DFT results

Task: estimate the DFT (r2SCAN) result for a Sb-for-S substitution in B3 beryllium sulfide (on 1 of 27 sublattice sites).
Answer: substitution energy 5.1 eV

Q: What does MS1 give for S substituting for O (4-fold site) in GdO2 (C2/m) (1 in 16)?
A: The theoretical largest energy gap near the Fermi level is 3.454 eV and the theoretical energy gap between occupied and unoccupied states is 3.454 eV.